Simulation summary

DFT (LDA) predicts that the Sb_Se defect in WMoS3Se (R3m) (-1.5% biaxial strain in the (0001) plane (indexed on the ordered cell), 1 in 4) (remark: doubtful: the moment doesn't fit the electron count, so bands are partly filled on this k-mesh) has a net spin magnetisation per cell of 0.606 μB and a maximum site-projected spin moment of 0.126 μB.
PBE+D3(BJ) predicts that a nanosheet of beta-ZrNBr (1-layer) has an ionization energy of 6.27 eV.
r2SCAN0 predicts that the Hg_Al defect in In2GaAlO6 (R3) (1/4 substitution) has a theoretical largest eigenvalue gap in the neighborhood of the Fermi level of 2.176 eV, a theoretical energy of the lowest unoccupied state relative to the highest occupied state of 0.000 eV, a net spin magnetisation per cell of 1 μB and a maximum site-projected spin moment of 0.181 μB.
DFT-PBE gives Fe substituting for Pd in PdNiGe (P4/nmm) (25% Fe) a DOS near EF (about ±0.4 eV) of 0.459 states/eV per atom, a near-EF spin polarization of -49.89 %, a net spin magnetisation per cell of 1.698 μB and a maximum site-projected spin moment of 2.143 μB.
r2SCANh predicts that the V_Sn^{×} defect in SnSi2O6 (C2) (36-atom supercell) (remark: doubtful) has a theoretical largest eigenvalue gap in the neighborhood of the Fermi level of 2.826 eV.
rigid-ion Morse (force field) predicts that Ge2SnSiO8 (Immm) has a Hill shear modulus of 140.1 GPa, an isotropic Young's modulus in the Voigt–Reuss–Hill (VRH) scheme of 355.9 GPa, a frequency of the highest optical mode at Γ in the computed cell of 1001 cm⁻¹, an energy relative to the composition-weighted average of GeSiO4 and GeSnO4 in their Cmmm forms of 37.56 meV per atom, a Poisson's ratio (Voigt–Reuss–Hill average) of 0.271 and a longitudinal wave velocity of the polycrystalline aggregate of 8.668 km/s.
PW91 gives Sr8GaHg7 (Fd-3m) (far pair) a DOS near EF (about ±0.4 eV) of 0.658 states/eV per atom.
DFT-PBE predicts that Ba2SnPbO6 (I4/m) has a theoretical VBM–CBM gap of 0.23 eV.
DFT-PBEsol gives Ti2NbCAs2 (P3m1) a cell parameter a of 3.318 Å and a cell length c of 9.194 Å.
DFT (LDA) predicts that a (1 1 0) slab of tetragonal LaVO4 (10.5 Å slab) has an ionization energy of 7.41 eV.
DFT-PBE predicts that the P_Si defect (site 1 of 5) in CSi9 (I-4m2) (1/45 substitution) has a DOS near EF (about ±0.4 eV) of 0.100 states/eV per atom.
DFT-r2SCAN gives HgZn3TeSe3 (Cm) a theoretical density of 6.133 g/cc, a nearest-neighbor distance averaged over all atoms of 2.512 Å, a cell parameter a of 15.42 Å, a cell parameter along the b axis of 4.163 Å, a cell length c of 7.232 Å and a ∠(a, c) of the conventional cell of 117.4 degrees.